Computed values

| Formula | Symmetry | Functional | Bulk modulus [GPa] |
|---|---|---|---|
| Na2MgIn3Te6 | R-3m | r2SCAN+rVV10 | 35 |
| LiCo3Ni4Si14 | R3 | r²SCAN | 175 |
| tetragonal AgAlTe2 | P-4m2 | r2SCAN+rVV10 | 51 |
| trigonal ordered Zr0.75Ti0.25N | P-3m1 | r²SCAN | 265 |
| orthorhombic La2AcPo3 | Immm | r²SCAN | 50 |
| Cs2CuVTe3S | Pca21 | r²SCAN | 14 |
| Na2AuSb | Cmcm | r2SCAN+rVV10 | 30 |
| trigonal Cu3ZrTeI5 | P31 | r2SCAN+rVV10 | 21 |
| monoclinic BaSrScGaO5 | Cc | r²SCAN | 114 |
| triclinic BaNi7Al4Ti2O18 | P-1 | r2SCAN+U | 167 |
| hexagonal Sr2AlRhO6 | P63/mmc | r²SCAN | 147 |
| Li3Ti2O5 | Immm | r2SCAN+U | 152 |
| orthorhombic YCrB4 | Pbam | r2SCAN+rVV10 | 206 |
| orthorhombic BeSiN2 | Pca21 | r2SCAN+rVV10 | 239 |
| rhombohedral ordered Hf0.5Ti2.5B2N2 | R-3m | r²SCAN | 273 |
| orthorhombic K2BaCu2O3 | Amm2 | r2SCAN+U | 48 |